First-principles data

r2SCAN+D3(BJ) run on ClCsO₂Rb(010) surface (#8), 4.9 Å film finished: density of states within about 0.2 eV of the Fermi level = 2.049 states/eV per atom
TM run on radium lanthanum osmium oxide (Ra₂LaOsO₆) (#225), (110) facet, 12.2 Å film (remark: not the ground state) finished: density of states within about 0.2 eV of the Fermi level = 0.230 states/eV per atom, spin polarisation near the Fermi level = 3.83 %, largest spin moment on one atom = 1.935 μB
r²SCAN run on intermetallic TaNiGa(101̄0) surface (#189), 16.3 Å film finished: density of states within about 0.2 eV of the Fermi level = 0.650 states/eV per atom
HSE run on scandium manganese palladium germanide (Sc₃Mn₂PdGe₃) (#38), (010) facet, 11.3 Å film (remark: not the ground state) finished: density of states within about 0.2 eV of the Fermi level = 0.370 states/eV per atom, spin polarisation near the Fermi level = 20.92 %, largest spin moment on one atom = 4.142 μB
MS0 run on intermetallic SrAgCu₂(112̄0) surface (#160), 8.6 Å film finished: density of states within about 0.2 eV of the Fermi level = 0.415 states/eV per atom
GGA-PBEsol run on Ba2N (R-3m), (10-11) surface, 13.4 Å film finished: density of states within about 0.2 eV of the Fermi level = 0.607 states/eV per atom
GGA-PBEsol run on intermetallic Ba₂In₆Sn (#164) finished: density of states within about 0.2 eV of the Fermi level = 0.546 states/eV per atom
r2SCAN+SOC run on MgScZnIn (F-43m), (110) surface, 12.0 Å film (remark: doubtful) finished: density of states within about 0.2 eV of the Fermi level = 0.441 states/eV per atom